Cd2Ag2Ba2S5 (C2/m, monoclinic); HSE06; highest zone-centre vibration of the computed cell: 301.9 cm⁻¹
Al2MnTe4 (I-42m, tetragonal), +3.38% shear, axes [001] and [110]; PET-OMat-S (machine-learned potential); highest zone-centre vibration of the computed cell: 354.6 cm⁻¹; energy relative to the unstrained cell: 1.993 meV/atom; shear stress: 0.587 GPa
scandium orthoarsenate (I4_1/a, tetragonal); HSE06; highest zone-centre vibration of the computed cell: 837.7 cm⁻¹
PbHgO3 (R3c, rhombohedral); r2SCAN; highest zone-centre vibration of the computed cell: 578.9 cm⁻¹